Calculations on a surface Mo atom (bonded to 10 Mo, and to C of the adsorbate; level with the adsorbate-free surface's top heavy atom) beside intact adsorbed Ru(EtCp)2 on bare Mo(110) slab (0.89 nm⁻² coverage) with r²SCAN on r²SCAN+rVV10 geometries (remark: partly dissociated, with a bond stretched by over 18%) yield a Bader charge of Mo (ground state) of 0.13 e and a Bader charge of Mo (with the core hole, counting its charge) of -0.32 e.